compound	system	method	remark	minimum bond distance r_min(In–P) [angstrom]	maximum In–P bond length [angstrom]	substrate–adsorbate bond distance d(In–F) [angstrom]
bare InP(110)	surface In atom (bonded to 3 P, and to F of the adsorbate; 0.3 Å below the adsorbate-free surface's top heavy atom) beside the adsorbed product of the step WF6 → WF5* + F*, coverage 0.68 per nm²	r²SCAN+rVV10	the product may have lower forms	2.51	2.74	1.97